Computed values

When CaSnSe₂ (P4/mmm) is calculated with RPA@r2SCAN, the heat of formation is -1.3 eV/atom.